DFT results

With RPBE+D4, we obtain for interstitial C at the coincidence interface of tetragonal MoSi2(110) with two sheets of graphene (one solute atom per 0.71 nm², matched at 4:13 surface cells, rotated by 13.9°, graphene strained by 2.1% and 1.8%) (remark: not checked against measurements; an idealized interface, with no sites tried inside the graphene) a ΔE_seg for the preferred segregation site, vs an interstitial site in bulk MoSi2 (<0 = bound) of -3.67 eV.
With DFT-PBEsol, we obtain for interstitial O at the coincidence interface of tetragonal MoSi2(110) with Ti-terminated TiN(111) (one solute atom per 0.71 nm², matched at 4:9 surface cells, rotated by 0.1°, TiN strained by 0.9% and 0.6%) (remark: not checked against measurements; an idealized interface, with no sites tried inside the TiN) a ΔE_seg for the preferred segregation site, vs an interstitial site in bulk MoSi2 (<0 = bound) of -3.66 eV.